Calculated properties

## hexagonal SnTe (P6₃/mmc), initialized in the wurtzite phase
DFT-PBEsol results
median energy of the optical transitions: 1.427 eV
energy relative to the NiAs type structure: 117.3 meV/atom

## rhombohedral Pd₂AuBi₄ (R3̄m)
MACE-MPA-0 (machine-learned potential) results
formation energy: -0.24 eV per atom

## monoclinic La₄FeCuCo₂Ge₈ (Cm), -3% equibiaxial strain in (001)
DFT-HSE06 results
density of states within about 0.4 eV of the Fermi level: 0.293 states/eV per atom
energy relative to the unstrained cell: 19.77 meV/atom
mean in-plane stress, positive in tension: -5.727 GPa

## 2H-YCuO₂ (P6₃/mmc), -2.4% equibiaxial strain in (101̄0)
G0W0+BSE results
binding energy of the lowest direct exciton: 0.890 eV
energy of the lowest bright exciton: 3.625 eV
refractive index at 589 nm with excitons: 2.320

## trigonal ordered CdSe₀.₅Te₀.₅ (P3m1), +3% [0001]/[112̄0] shear strain
DFT-r2SCAN results
energy relative to the unstrained cell: 1.070 meV/atom
shear stress: 0.357 GPa

## monoclinic H₃PO₄ (Cm), P = 1 GPa
HSE06+D3 results
longest distance from H to its first shell of neighbours: 0.988 Å
change in volume: -6.460 %

## V3Al (Cmcm)
DFT-r2SCAN results
remark: doubtful: the average over energy may be far from the value at the Fermi level itself, and can even change the other way
density of states within about 0.2 eV of the Fermi level: 0.651 states/eV per atom

## rhombohedral Pb₂Mg₅S₄Se₃ (R3m)
DFT-HSE06 results
remark: doubtful: it includes the strain energy of another functional's geometry
formation energy: -1.14 eV per atom